Computed values

According to DFT-r2SCAN, C on Si's site next to interstitial H in 4H-SiC (space group P63mc) (4H polytype, charge -1, Cs symmetry, atom: the defect's C, with 1 H and 3 C as neighbours) has an Einstein frequency along the stiffest axis (all other atoms fixed) of 960 cm⁻¹, a ν̃_E (intermediate-stiffness axis, all other atoms fixed) of 714 cm⁻¹ and a single-atom vibrational frequency in the softest direction with all other atoms frozen of 711 cm⁻¹. According to RPBE at r2SCAN's lattice, the F_i defect in low quartz (silicon dioxide) (charge 0, C1 symmetry, atom: the defect's F, with 1 Si as neighbours) has an Einstein frequency along the stiffest axis (all other atoms fixed) of 557 cm⁻¹.